At the LDA on r2SCAN+rVV10 geometries level, a 180° domain wall of (010) orientation in Hf0.5Zr0.5O2 in its polar orthorhombic Pca2_1 structure (with the tetragonal pattern reversed and the polar layers in register, which is locally Pbca, cations ordered in planes that alternate along c, at -2% biaxial strain across the polar axis) (remark: not checked against measurements) shows a domain-wall energy of -65.6 mJ/m² and a domain-wall propagation barrier for one step of the whole wall, O crossing the cation plane of 202.1 mJ/m².
According to PBEsol on r2SCAN geometries, an added Al atom in borophosphosilicate glass, 3 B + 2 P per 14 Si (Fermi level in the centre of the gap) (remark: not checked against measurements; the glass is a bond-switching model) has a most stable charge state of 1 e.
At the r2SCAN+rVV10 level, HfO2 (polar orthorhombic Pca2₁) doped with Pb on 3.12% of the cation sublattice and charge-balanced by vacancies on 1.56% of O sites (zero stress, single Hf31PbO63 SQS, lowest-energy unconstrained switching path found, 32 f.u. reversed) shows an average volume per cation in the transition-state structure of 33.04 Å^3 and a computed energy gap (at the transition state) of 3.54 eV.
According to r²SCAN, V_Mo-mediated Si_Mo diffusion in bcc molybdenum (path: the lowest for long-range travel) (remark: a rival form or path lies close; the same calculation in PBEsol missed its lab check) has a lowest principal value of the elastic dipole difference, saddle point minus orientation-averaged ground state (positive = expansive) of -4.6 eV, a middle eigenvalue of ΔP = P_saddle − ⟨P_ground state⟩, with ⟨ ⟩ the average over orientations (positive for lattice expansion) of 0.9 eV and a max. principal value of the migration dipole tensor, transition state minus orientational average of the ground state (> 0 for expansion) of 3.0 eV.
At the rev-vdW-DF2//r2SCAN+rVV10 level, the ligand transfer F* + HCl → Cl* + HF, which hands Cl to a top Al atom (originally bonded to 2 O and 2 F) on a-Al2O3 with an areal fluorine density of 7.2×10¹⁴ cm⁻² (periodic surface cell, 1.11 nm² in area) (remark: not checked against measurements; one patch of a glass that a learned potential made; the surface is metastable, as it has a lower form) shows an adsorption energy before reaction (negative if bound) of -0.53 eV, an E_rxn, isolated reactants to isolated products of 0.24 eV, a reaction energy to the adsorbed products, referenced to the separated reactants, excluding desorption of -0.14 eV and a product desorption energy of 0.39 eV.
According to LDA on rescaled PBEsol geometries, nickel disilicide(021) surface (fluorite structure, unreconstructed, terrace ending in a whole Si-Ni-Si layer, vicinal to (111), second lowest-energy edge termination in PBEsol at midway chemical potentials, whose least coordinated atom is Ni with 4 neighbours, with 1 fewer Si atom per period than the crystal and its terraces would have) (remark: not checked against measurements) has a vacuum work function of 4.71 eV.
According to rev-vdW-DF2//r2SCAN+rVV10, the reaction HfCp(NMe2)3 → C11H22HfN3* + H* (by C-H scission; HfCp(NMe2)3 = (cyclopentadienyl)tris(dimethylamido)hafnium) at a full inhibitor layer of acetylacetone (enol) (bound by Hacac → C5H7O2* + ½ H2; 2.7 per nm²) on Cu(111) (clean surface) (1.48 nm² of surface per supercell) (remark: not checked against measurements; a product has no bond to the surface, and might desorb; the inhibitors move aside, over an unknown barrier) has an energy of the adsorbed products relative to the separated reactants of 0.44 eV.
According to HSE06 (partly with r2SCAN force constants) + T-matrix and Boltzmann transport, gadolinium on the gallium site in hexagonal gallium nitride (isotropic average, with 1e20 neutral defects per cm³) (remark: the same calculation in r2SCAN missed its lab check; from a small supercell, whose images affect the defect strongly) has a kL (T = 300 K, boundary scattering length 20 nm) of 16.9 W/m-K, a kL (T = 300 K, boundary scattering length 100 nm) of 35.9 W/m-K and a kL (T = 300 K, boundary scattering length 1000 nm) of 59.6 W/m-K.
According to detailed balance with unit sticking on rev-vdW-DF2, CpH adsorbed on Si-terminated HfSi(210) (axes b < c < a) (remark: this method missed its lab check on binding energies) has a lg(k_des/s⁻¹) at T = 200 °C of 5.9, a lg(k_des/s⁻¹) at T = 300 °C of 7.9 and a lg(k_des/s⁻¹) at T = 400 °C of 9.4.
At the HSE06-D3(BJ)//r2SCAN+rVV10 level, the reaction [C7H17NO2Si]H* + Ru(EtCp)2 → [C7H17NO2Si]Ru(EtCp)* + EtCpH (Ru(EtCp)2 = bis(ethylcyclopentadienyl)ruthenium) at a full inhibitor layer of (3-aminopropyl)triethoxysilane (bound by APTES + H* → SiC7H18NO2* + C2H6O; 1.4 per nm²), less one molecule per cell, on amorphous SiO2 with 4.1 OH per nm² (1.45 nm² cell) (remark: not checked against measurements; one patch of a glass that a learned potential made; other bonds change too; the slab has a lower form) shows an energy of the adsorbed products relative to the separated reactants of 0.76 eV.
At the HSE06 on r2SCAN+rVV10 geometries level, Gd-doped monoclinic HfO2 (P21/c) with Gd on 6.25% of cation sites and charge-compensating vacancies on 1.56% of O sites (zero pressure, one Hf30Gd2O63 SQS) (remark: not checked against measurements; 4f levels left out) shows a computed energy gap (counting any defect levels) of 5.44 eV.
At the PBEsol level, rock-salt AlN co-doped with 16.7 at.% Zn and 16.7 at.% Hf (cation basis) (zero pressure, one Al32Zn8Hf8N48 SQS) (remark: the same calculation in HSE06 missed its lab check) shows a computed energy gap (counting any defect levels) of 1.56 eV.
At the r2SCAN + Boltzmann transport with a constant mean free path level, hexagonal tungsten carbide in No. 187 (r2SCAN-optimized geometry) (remark: this method missed its lab check) shows an ordinary Hall coefficient R0 at 295 K in a weak field parallel to a (negative for electron-like carriers) of 8.83 ×10⁻¹⁰ m³/C, an initial slope dρ_H/dB of the ordinary Hall resistivity at 295 K for B ∥ c (negative if electron-like) of 14.3 ×10⁻¹⁰ m³/C and a directional mean of the ordinary Hall coefficient for ωcτ ≪ 1 at 295 K (RH < 0 for electrons) of 10.7 ×10⁻¹⁰ m³/C.
According to ωB97M-V//PBE0-D3(BJ), the gas-phase reaction Pd(PMe3)4 → Pd(PMe3)3 + PMe3 (remark: not checked against measurements) has a bond dissociation enthalpy at 298 K of 82.0 kJ/mol, a reaction Gibbs energy, ΔrG, at T = 298 K and p = 1 bar of 19 kJ/mol, a reaction Gibbs energy, ΔrG, at T = 500 K and p = 1 bar of -26 kJ/mol and a reaction Gibbs energy, ΔrG, at T = 700 K and p = 1 bar of -70 kJ/mol.
According to rev-vdW-DF2, interstitial carbon just below the silicon-terminated (011) surface of IrSi (axes b < a < c, 1.3 C atoms/nm², most stable site up to 2.15 Å deep) (remark: this method missed its lab check on pure metals; a whole plane shifted sideways, so it may depend on the slab's size) has a C incorporation energy referenced to gaseous CH4 minus 2 H2 (negative means exothermic) of 3.38 eV and an energy relative to adsorbed C of 0.62 eV.
At the r²SCAN level, an O atom (bonded to 2 In, 1 Ga and 1 Zn; 3.75 Å from the defect) at interstitial H (charge -1; as H on metal; nearest metals In at 1.8 Å, Zn at 1.8 Å, Ga at 2.8 Å, In at 2.9 Å and Zn at 3.0 Å) in In-Ga-Zn oxide (amorphous, 4:2:3 metal atomic ratio) (remark: such values missed their lab check; a learned potential made the glass; usually not the lowest form at this charge) shows a C_Q(¹⁷O) of 2.39 MHz and a ηQ of 0.51.